Computed values

DFT-r2SCAN predicts that an O atom (bonded to 1 In and 2 Ga at 1.81 to 2.08 Å) in amorphous ternary oxide containing indium and gallium in a mole ratio of 1 to 2 (defect-free, quenched sample 8) (remark: such values missed their lab check; a learned potential made the glass) has a ¹⁷O quadrupole coupling C_Q (eQV_zz/h) of 4.71 MHz and a quadrupolar asymmetry of 0.38.
rev-vdW-DF2 gives Mo at the Rh(111)/bilayer graphene coincidence interface (one solute atom per 0.81 nm², matched at 13:16 surface cells, rotated by 13.9°, graphene strained by -1.6% and -1.6%) (remark: not checked against measurements; an idealized interface, with no sites tried inside the graphene) an E_seg,min (from a bulk Rh substitutional site, negative if bound) of -0.36 eV.
DD-RSH-CAM predicts that Sn at the Sb position (Sn_Sb) in ordered Ga0.5Al0.5Sb (P-4m2) (an ordered alloy) (remark: spin-orbit coupling matters here, and is left out; may be too deep; this method missed its lab check) has a (0/-) charge transition level above the VBM of 0.17 eV and a (0/-) charge transition level below the CBM of 0.99 eV.
LAK on r2SCAN geometries gives the metal atom (of those within 4 Å) whose 1s level changes most at interstitial H (charge +1) in amorphous Ga-Zn oxide (Ga:Zn = 1:5) (remark: such values missed their lab check; a learned potential made the glass; some sites include a lasting rearrangement of the glass) an average absolute value of e²qQ/h (C_Q) for ⁶⁷Zn at 22 such sites occupied by zinc of 25.4 MHz, a lowest absolute value of C_Q(⁶⁷Zn) across 22 Zn-occupied sites of 12.6 MHz, an upper end of the range of ⁶⁷Zn C_Q magnitudes across 22 sites occupied by zinc of 50.6 MHz, a spread (1 s.d.) in the absolute value of the nuclear quadrupole coupling constant C_Q of ⁶⁷Zn among 22 sites where the atom is zinc of 9.2 MHz, an average magnitude of C_Q(⁷¹Ga) over 6 such Ga sites of 18.0 MHz and a smallest absolute ⁷¹Ga NQCC (C_Q) across 6 sites where that atom is Ga of 14.1 MHz.
r2SCAN+rVV10 predicts that an orthorhombic (Pca2_1) HfO2(001) ferroelectric capacitor with Ti-terminated TiN(111) electrodes at zero bias (8 cation planes thick, rock-salt TiN strained to fit the film, abrupt single-domain model, polarization counted from cubic fluorite, with 1/2 O removed for each outermost cation at its top interface, polarized away from the top interface) (remark: not checked against measurements) has an out-of-plane polarisation at the film centre normalised to the bulk value of 99 %.
DFT-r2SCAN gives a Zn atom (bonded to 4 O; to 5 O without the defect; 3.95 Å from the defect) at an O vacancy holding one H (charge +1; as H on metal; the missing O was bonded to 1 Ga and 3 Zn; nearest metals Zn at 1.8 Å, Zn at 2.0 Å, Zn at 2.3 Å, Ga at 2.9 Å and Zn at 3.4 Å) in amorphous In-Ga-Zn oxide (In:Ga:Zn = 2:1:3) (remark: such values missed their lab check; a learned potential made the glass) a nuclear quadrupole coupling constant C_Q of ⁶⁷Zn of 26.7 MHz and a quadrupolar asymmetry of 0.18.
r2SCAN+rVV10 predicts that the reaction Ga(C2H5)2* → GaC2H5* + H* + C2H4(g) (β-hydride elimination; the group's β H atom goes to a surface In atom that is bonded to its site) at two bonded surface atoms (In-H and P-Ga(C2H5)2) on otherwise clean (110)-oriented InP surface (1.47 nm² cell) (remark: not checked against measurements) has an activation barrier from the start of the path of 1.74 eV, a ΔE‡_rev (adsorbed products) of 0.11 eV and an overall energy barrier including desorption (largest rise from any state to a later one) of 1.98 eV.
r2SCAN+rVV10 gives the band of the bend of SiH bonded to three Si (2 modes per cell) at the reacting site after the step Ge2H6(g) → Ge2H5* + H* (at neighbouring atoms of two dimers in one row (bare Si and bare Ge)) on clean Si(001)-(2×1) surface (2.4 nm² cell) (remark: the product may have lower forms) a harmonic vibrational frequency (intensity-weighted average) of 629 cm⁻¹ and a harmonic freq. (deuterated, H → D) of 461 cm⁻¹.
r2SCAN on HSE06 geometries gives Al at the Hf position adjacent to Ta at the Hf position (Al_Hf–Ta_Hf) in HfO2 (hafnium dioxide) (Pca21) (charge +1, spin 1/2, about C1 symmetry, nucleus: Al with 6 O at 1.91 to 1.99 Å, part of the defect, 1.95 Å from the atom with the most spin) (remark: the electron may be partly the host's own) a ²⁷Al quadrupolar coupling constant of 3.04 MHz and a ∫(ρ↑ − ρ↓) dV over the atom's Voronoi cell of -0.009 electrons.
r2SCAN+rVV10 gives the reaction As-As + H2 → As-H + H-As of one molecule with one As-As bond in As2Se3 glass (at one 2.51 Å bond picked for a low transition state and as typical, with the attacked As bonded to 1 Se and 2 As, and the leaving As to 2 Se and 1 As at angles of 89° and 107° to the bond, before the molecule comes) (remark: a learned potential made the glass) a q_Bader(attacked As) of 0.18 e and a Bader charge of the leaving arsenic of 0.40 e.
detailed balance with unit sticking on optB88-vdW//rev-vdW-DF2 gives SiH3CH3 adsorbed on the TiSi2 (131) facet terminated by silicon and titanium (C54 structure, a axis shortest, c axis longest) (remark: the same calculation in rev-vdW-DF2 missed its lab check on binding energies) a log10 of the thermal desorption rate constant k_des in s⁻¹ at 200 °C of 5.1, a log10 of the thermal desorption rate constant k_des in s⁻¹ at 300 °C of 7.0 and a log10 of the thermal desorption rate constant k_des in s⁻¹ at 400 °C of 8.4.
r2SCAN with HSE06 band edges predicts that Pd at the Zr position (Pd_Zr) in Pb2ZrTiO6 (PZT 50/50) (R3m) (remark: such peaks were too low in GaN) has an emission peak energy for radiative electron capture in charge state 0 of 0.83 eV.
r2SCAN on HSE06 geometries predicts that F at the O position adjacent to Ga at the Hf position (F_O–Ga_Hf) in ordered Hf0.5Zr0.5O2 (Pc) (polar orthorhombic phase, Hf and Zr in alternate (001) planes, charge +1, spin 1/2, on the O site with 2 Hf and 1 Zr at a mean 2.11 Å, about C1 symmetry, nucleus: F with 1 Hf at 2.08 Å and 1 Zr at 2.21 Å, part of the defect, 2.66 Å from the atom with the most spin) (remark: a lower, rearranged state exists; in a test radical the isotropic part was over 25% off the all-electron value) has an isotropic ¹⁹F hyperfine coupling constant of -2.32 MHz and an anisotropic hf coupling A_aniso of ¹⁹F (A∥ = A_iso + 2A_aniso) of 11.8 MHz.
PBEsol on HSE06 geometries gives Cd on Sn's site in rutile SnO2 (P42/mnm) (charge -1, spin 1/2, about C2h symmetry, nucleus: Sn with 6 O at 2.04 to 2.07 Å, 2.04 Å from the atom with the most spin, mean of 2 alike) a ∫(ρ↑ − ρ↓) dV over the atom's Voronoi cell of 0.000 electrons.
harmonic transition-state theory on r2SCAN+rVV10//rev-vdW-DF2 gives the dissociation of adsorbed C6H6 into adsorbed cyclo[CCHCHCHCHCH] and adsorbed H on Ir(100) (remark: the same calculation in rev-vdW-DF2 missed its lab check on barriers) a log₁₀ of the forward rate constant kf (s⁻¹) at 200 °C of -0.2, a log₁₀ of the forward rate constant kf (s⁻¹) at 300 °C of 2.1, a log₁₀ of the forward rate constant kf (s⁻¹) at 400 °C of 3.7, a log10(k_rev/s⁻¹) at 300 °C, per site at unit coverages of 6.3 and a log10 of the reaction probability per gas-surface collision at 300 °C of 0.0.
DFT-HSE06 predicts that interstitial F in stibnite Sb2S3 (Pnma) (remark: a lower state may be missing; this method missed its lab check) has a q_min (lowest stable charge state) of -1 e.
HSE06 on r2SCAN geometries gives a Zn atom (bonded to 4 O at 1.86 to 2.02 Å) in amorphous In-Ga-Zn-O (In:Ga:Zn = 2:1:2) (defect-free, quenched sample 6) (remark: such values missed their lab check; a learned potential made the glass) a nuclear quadrupole coupling constant C_Q of ⁶⁷Zn of -24.3 MHz.
G0W0@ωB97X-D3(BJ)//ωB97X-D3(BJ) gives gaseous SiH3(NEt2) (name: (diethylamino)silane) a BE of occupied level 1 (levels counted from the highest, degeneracies grouped) of 8.6 eV, a BE of occupied level 2 (levels counted from the highest, degeneracies grouped) of 11.9 eV, a BE of occupied level 3 (levels counted from the highest, degeneracies grouped) of 12.2 eV, a BE of occupied level 4 (levels counted from the highest, degeneracies grouped) of 12.5 eV, a BE of occupied level 5 (levels counted from the highest, degeneracies grouped) of 12.9 eV and a BE of occupied level 6 (levels counted from the highest, degeneracies grouped) of 13.5 eV.
PBE0-D3(BJ)/SMD//B3LYP-D4 gives the aqueous cleavage of the Si-O bond of SiF-O at a bridgehead of the cage Si(OSiH2O)3SiH (a cluster model of SiO2) by HF2⁻ (3 further explicit waters, etchant at 1 mol/L, associative path) (remark: this method missed its lab check) a ΔG‡(25 °C, largest rise from reactants or any earlier minimum) of 54.2 kJ mol⁻¹ and a decadic logarithm of the Eyring–Polanyi rate per bond in s⁻¹ at 25 °C with etchant at 1 mol dm⁻³ of 3.3.
HSE06 on r2SCAN geometries gives an O atom (bonded to 1 In, 1 Ga and 1 Zn; 2.84 Å from the defect) at an O vacancy holding two H (charge +2; as one H on metal and a hydroxyl; the missing O was bonded to 1 In and 2 Ga; nearest metals Ga at 1.9 Å, In at 2.1 Å, Ga at 2.5 Å, In at 3.1 Å and Ga at 3.5 Å) in amorphous In-Ga-Zn oxide (In:Ga:Zn = 2:3:1) (remark: such values missed their lab check; a learned potential made the glass) a ¹⁷O quadrupole coupling C_Q (eQV_zz/h) of 5.45 MHz.
transition-state theory on r2SCAN+rVV10 predicts that the etch step (*O)3SiF + H2O(g) → (*O)2SiF(OH) + *OH (H2O breaking the Si-O back bond; once the site has reacted with 1 HF) on α-quartz SiO2(0001) (bare, siloxane-bridged surface, no silanols) (1.44 nm² cell) (remark: this method missed its lab check on barriers) has a log10 of the rate of passage through the TS in s⁻¹ per free site from the gas-phase reactant at 1 Torr and 25 °C of -14.2, a log10 of the rate of passage through the TS in s⁻¹ per free site from the gas-phase reactant at 1 Torr and 250 °C of -7.2, a log10 of the rate of passage through the TS in s⁻¹ per free site from the gas-phase reactant at 1 Torr and 600 °C of -3.4, a log10 k (k in s⁻¹, reaction from the adsorbed state, 25 °C) of -9.3, a log10 k (k in s⁻¹, reaction from the adsorbed state, 250 °C) of -0.6 and a log10 k (k in s⁻¹, reaction from the adsorbed state, 600 °C) of 4.0.
DFT-r2SCAN predicts that Re migration by the vacancy mechanism in Zr (P63/mmc) (on Zr's site, paired with a vacancy of Zr) has a magnetic moment of the rhenium atom in the minimum-energy configuration of 0 μB, a ground-state relaxation volume of -24.5 Å3 and a shortest Re–Zr interatomic distance in the most stable configuration of 2.83 Å.
transition-state theory on r2SCAN+rVV10 predicts that the reaction Si-O + NH3 → Si-NH2 + H-O of one molecule with one Si-O bond in glassy SiO_x at x = 1.5 (Si44O66 structural model) (at one 1.61 Å bond picked as typical, with the attacked Si bonded to 4 O, and the leaving O to 2 Si at an angle of 165° to the bond) (remark: not checked against measurements; the glass is a bond-switching model; other bonds change too; no tunnelling or back reaction) has a log10(r/s⁻¹) for the per-bond rate r at 400 °C and an equilibrium gas pressure of 1 bar of -10.5 and a log10(r/s⁻¹) for the per-bond rate r at 900 °C and an equilibrium gas pressure of 1 bar of -3.8.
CCSD(T)//ωB97X-D3(BJ) gives the gas-phase dissociative ionization e⁻ + SiCl(NMe2) → SiCl + NMe2⁺ (rearranged) + 2 e⁻ (remark: not checked against measurements) a thermochemical threshold Eth(0 K) of 9.83 eV.
DFT-r2SCAN gives an O atom (bonded to 3 In; 3.08 Å from the defect) at an O vacancy (charge 0; the missing O was bonded to 2 In and 1 Ga; nearest metals In at 1.7 Å, Ga at 1.8 Å, In at 2.6 Å, Zn at 3.7 Å and Ga at 3.8 Å) in amorphous In-Ga-Zn-O (In:Ga:Zn = 10:1:1) (remark: such values missed their lab check; a learned potential made the glass) a ¹⁷O quadrupole coupling C_Q (eQV_zz/h) of 5.46 MHz and a quadrupolar asymmetry of 0.33.
DFT-HSE06 predicts that Y on Al's site next to Zn on Al's site in α-Al2O3 (R-3c) (in its lowest form at each charge) (remark: not checked against measurements) has a formation energy change ΔE_form at the VBM for defect charge -1 and a -1.5% hydrostatic change in cell volume of 474 meV, a formation energy change ΔE_form at the VBM for defect charge -1 and a +1.5% hydrostatic change in cell volume of -466 meV, a change in defect formation energy at -2% biaxial strain in the (001) plane for charge state -1, with the Fermi level at the VBM of 1076 meV, a change in defect formation energy at +2% biaxial strain in the (001) plane for charge state -1, with the Fermi level at the VBM of -1260 meV, a formation energy at -1% strain under [100] uniaxial stress relative to the unstrained crystal, charge state -1, energetically most favourable orientation, Fermi level at the valence band maximum of 162 meV and a formation energy at +1% strain under [100] uniaxial stress relative to the unstrained crystal, charge state -1, energetically most favourable orientation, Fermi level at the valence band maximum of -246 meV.
DFT-r2SCAN gives Au at the Σ9 (221)[1-10] symmetric tilt grain boundary in bcc Mo (substituting on the most open Mo site, one solute atom per 0.89 nm²) (remark: this method missed its lab check) an E_seg relative to a substitutional site in bulk Mo (negative if bound) of -1.11 eV.
LAK on r2SCAN geometries predicts that an O atom (bonded to 3 Ga; 3.20 Å from the defect) at interstitial H (charge -1; as H on metal; nearest metals Ga at 1.6 Å, Ga at 2.7 Å, Zn at 2.8 Å, Zn at 3.0 Å and Ga at 3.0 Å) in amorphous ternary oxide containing gallium and zinc in a mole ratio of 2 to 1 (remark: such values missed their lab check; a learned potential made the glass; usually not the lowest form at this charge; includes a lasting rearrangement of the glass) has a ¹⁷O quadrupole coupling C_Q (eQV_zz/h) of 5.63 MHz.
r2SCAN + Landauer transport predicts that Mn-for-Si substitution at the Σ9 (221)[1-10] STGB of fluorite-structured CoSi2 (2.36 solute atoms per nm²) (remark: this method missed its lab check on pure metals' clean boundaries; what a magnetic solute adds depends strongly on the functional; may not be converged) has a RA of the spin-up channel alone of 6.36 fΩ m² and a specific resistance for spin-down electrons of 6.60 fΩ m².
HSE06 on r2SCAN geometries gives Si-site Ge impurity at the basal 30° Shockley partial dislocation with C core in SiC (silicon carbide) (P63mc) (4H polytype, Burgers vector 1/3⟨1-100⟩, line along ⟨11-20⟩, glide plane (0001), core structure: glide set, with its core atoms paired along the line, one defect per 12.3 Å of line) (remark: the same calculation in r2SCAN missed its lab check in Si) an Eb to the dislocation (Eb > 0 attractive), EF − E_VBM = 0.46 eV of 0.26 eV and an Eb to the dislocation (Eb > 0 attractive), EF − E_VBM = 2.39 eV of 0.26 eV.
rev-vdW-DF2 gives Ni(CO)3 adsorbed on Al-terminated NiAl(100) (remark: some starts fell apart, so it may be short-lived) a net charge of the adsorbed species by Bader analysis of -1.83 e, a change in work function due to adsorption of one adsorbate per 1.0 nm² of 0.70 eV and a highest harmonic vibrational frequency of the adsorbate of 2001 cm⁻¹.
HSE06 ΔSCF on r2SCAN+rVV10 geometries gives a Cl atom (bonded to 3 La of the surface) of reacted Cl2 (split into 2 × Cl (on La)) on hydroxylated hexagonal La2O3(0001) surface at a coverage of 10.0 OH nm⁻² (coverage 0.83 per nm²) (remark: its lab check passed, but had no case like this; one of several forms of this termination; the surface is metastable, as it has a lower form; other products may be lower; a little less sure, as it converged slowly) a Cl 2p3/2 binding energy (referenced to the vacuum level of the adsorbate-free surface, calibrated to one measured line) of 202.08 eV.